r2SCAN run on SrSnO3 in #74, substitutional Re impurity at the Sr site, site fraction 1/8 (remark: doubtful: the moment doesn't fit the electron count, so bands are partly filled on this k-mesh) finished: net μ_spin per cell = 3.963 μB, maximum spin magnetic moment on a single atom = 2.233 μB
PBEsol run on L10 NiFe in #123, substitutional Pb impurity at the Ni site, site fraction 1/16 (remark: doubtful) finished: net μ_spin per cell = 49.62 μB
HSE06+D3(BJ) run on Te4O9 in #148, substitutional Bi impurity at the Te site (6-fold site), site fraction 1/8 (remark: doubtful) finished: net μ_spin per cell = 0.250 μB, maximum spin magnetic moment on a single atom = 0.020 μB
r2SCAN run on Ba3CaGe2O8 in #164, substitutional Cl impurity at the O site (2-fold site), site fraction 1/16 finished: net μ_spin per cell = 1.001 μB, maximum spin magnetic moment on a single atom = 0.300 μB